First-principles data

crystal	symmetry	system	method	remark	density of states at the Fermi level [states/(eV atom)]
amorphous solid Ta48N12O40	-	prepared by the melt-quenching technique	r2SCAN on PBEsol geometries	not fully relaxed; a learned potential made the glass	0.26
Pt2 Si1	I4/mmm, #139	freestanding 1.89-nm-thick (001)-oriented thin film, 13-atomic-layer slab with two Si-terminated surfaces	RPBE on rescaled r2SCAN geometries	-	0.387
Al3 Pd2	P-3m1, #164	isolated [2-1-10] wire in vacuum, 0.98 nm in diameter,, 20-atom Al12Pd8 repeat unit	PBEsol + non-self-consistent spin-orbit coupling on rescaled r2SCAN geometries	-	0.332
amorphous solid Ta60Ti15N25	-	prepared by the melt-quenching technique	r2SCAN on PBEsol geometries	a learned potential made the glass	0.55
Co1 Si1	P213, #198	isolated [111] wire in vacuum, 1.32 nm in diameter,, 98-atom Co49Si49 repeat unit	PBEsol on rescaled r2SCAN geometries	-	0.619
Al1 Ni1	Pm-3m, #221	isolated [110] wire in vacuum, 1.94 nm in diameter,, 102-atom Al51Ni51 repeat unit	PBEsol on rescaled r2SCAN geometries	-	0.491
Al2 Au1	Fm-3m, #225	freestanding 0.5-nm-thick (100)-oriented thin film, 3-atomic-layer slab with two Al-terminated surfaces	r²SCAN	-	0.707
N1 Ta1	Fm-3m, #225	isolated [100] wire in vacuum, 0.61 nm in diameter,, 12-atom Ta6N6 repeat unit	r²SCAN	partly reconstructed from the ideal cut	0.290